Q: What does r²SCAN+rVV10 give for YIn2S4 in Imma?
A: The theoretical density is 4.28 g/cm3, the energy above the lowest-energy combination of other phases is 106 meV/atom, the cohesive energy (E_coh) is 4.38 eV/atom and the density of states at the Fermi level is 0.31 per eV per atom.

Q: What does GGA-PBEsol give for Th3YC2As2 in R-3m?
A: The theoretical density is 9.16 g/cm3, the energy above the lowest-energy combination of other phases is 28 meV/atom and the density of states at the Fermi level is 0.24 per eV per atom.

Task: estimate the r²SCAN result for GaAlB2O6 in R-3.
Answer: theoretical density 4.32 g/cm3, energy above the lowest-energy combination of other phases -1 meV/atom and cohesive energy (E_coh) 6.24 eV/atom

Task: estimate the r²SCAN result for PdBaSi3 in I4mm.
Answer: theoretical density 5.46 g/cm3, energy above the lowest-energy combination of other phases 28 meV/atom, cohesive energy (E_coh) 4.53 eV/atom and density of states at the Fermi level 0.35 per eV per atom

Task: estimate the GGA-PBEsol result for Ga2Zn2ScDy in P3m1.
Answer: theoretical density 7.32 g/cm3 and density of states at the Fermi level 0.18 per eV per atom

Q: What does r²SCAN+rVV10 give for Cu2TlS2 in I4/mmm?
A: The theoretical density is 7.01 g/cm3, the energy above the lowest-energy combination of other phases is -19 meV/atom, the cohesive energy (E_coh) is 3.71 eV/atom and the density of states at the Fermi level is 0.50 per eV per atom.

Q: What does r²SCAN give for NbMgB4 in Pmma?
A: The theoretical density is 4.82 g/cm3, the energy above the lowest-energy combination of other phases is -6 meV/atom, the cohesive energy (E_coh) is 6.01 eV/atom and the density of states at the Fermi level is 0.14 per eV per atom.

Task: estimate the r²SCAN+rVV10 result for BiZn3CdSb7 in P21.
Answer: theoretical density 5.88 g/cm3, energy above the lowest-energy combination of other phases 44 meV/atom and cohesive energy (E_coh) 2.39 eV/atom

Task: estimate the r²SCAN result for silicon ditelluride in I41/acd.
Answer: theoretical density 4.34 g/cm3, energy above the lowest-energy combination of other phases 13 meV/atom and cohesive energy (E_coh) 3.16 eV/atom
Measurements on SiTe2 (CdI2 type, P-3m1) find a density of 4.39 g/cm³ (pycnometry).

Task: estimate the r²SCAN result for Te5Se in C2/c.
Answer: theoretical density 5.23 g/cm3 and cohesive energy (E_coh) 2.28 eV/atom

Task: estimate the r²SCAN result for MnCu2Ge in I4/mmm.
Answer: theoretical density 8.03 g/cm3, energy above the lowest-energy combination of other phases 77 meV/atom, cohesive energy (E_coh) 3.74 eV/atom and density of states at the Fermi level 0.33 per eV per atom

Q: What does r²SCAN+rVV10 give for IrAsTe in P213?
A: The theoretical density is 11.09 g/cm3, the energy above the lowest-energy combination of other phases is -65 meV/atom and the cohesive energy (E_coh) is 4.90 eV/atom.
Experiment gives IrAsTe (pyrite-type derivative) a density of 11.19 g/cm³ (298 K, X-ray density).

Q: What does r²SCAN+rVV10 give for Sn2BaTe2Se in I4/mmm?
A: The theoretical density is 5.85 g/cm3, the energy above the lowest-energy combination of other phases is 51 meV/atom and the cohesive energy (E_coh) is 3.75 eV/atom.

Q: What does r²SCAN give for Bi4Au3ThLaBa in Cc?
A: The theoretical density is 11.14 g/cm3, the energy above the lowest-energy combination of other phases is 0 meV/atom and the cohesive energy (E_coh) is 3.96 eV/atom.

Q: What does r²SCAN give for In2GeTe3 in Immm?
A: The theoretical density is 6.53 g/cm3, the energy above the lowest-energy combination of other phases is 134 meV/atom, the cohesive energy (E_coh) is 2.83 eV/atom and the density of states at the Fermi level is 0.41 per eV per atom.

Q: What does r²SCAN give for Ti4V4Fe15Si9 in R3m?
A: The theoretical density is 6.98 g/cm3, the energy above the lowest-energy combination of other phases is 56 meV/atom, the cohesive energy (E_coh) is 5.07 eV/atom and the density of states at the Fermi level is 0.02 per eV per atom.